We ran r2SCAN on MgAlGaHfO6 in R3 and found that its energy of mixing from MgGa2HfO6 and MgAl2HfO6 in the R3 structure is 4.924 meV/atom.